HISS gives tetragonal ZrNbTi2Ge2 (space group I4mm, #107) (remark: doubtful: this method may have relaxed the cell to another structure than the given one) an energy of mixing ΔE_mix (reference states: NbTiGe and ZrTiGe, both in space group I4/mmm) of 0.902 meV atom⁻¹.